{"compound": "O₆ScSnSr₂", "space_group": "Fm3̄m, #225", "method": "r2SCAN meta-GGA", "ε2^inter(0.5 eV)": 7.4, "ε2^inter(0.75 eV)": 1.3, "ε2^inter(1 eV)": 0.47, "ε2^inter(1.25 eV)": 0.50, "ε2^inter(1.5 eV)": 0.54, "ε2^inter(2 eV)": 0.06}
{"compound": "CuIrPdTi", "space_group": "F4̄3m, #216", "method": "r2SCAN meta-GGA", "ε2^inter(3 eV)": 22, "ε2^inter(5 eV)": 8.4}
{"compound": "IrMgSn₄", "space_group": "I4/mcm, #140", "method": "r2SCAN meta-GGA", "ε2^inter(0.5 eV)": 61, "ε2^inter(0.75 eV)": 41, "ε2^inter(1 eV)": 35, "ε2^inter(1.25 eV)": 32, "ε2^inter(1.5 eV)": 28, "ε2^inter(2 eV)": 25}
{"compound": "YNi3Sn2", "space_group": "P-62m", "method": "r2SCAN meta-GGA", "ε2^inter(0.5 eV)": 94, "ε2^inter(0.75 eV)": 63, "ε2^inter(1 eV)": 35, "ε2^inter(1.25 eV)": 21, "ε2^inter(1.5 eV)": 18, "ε2^inter(2 eV)": 14}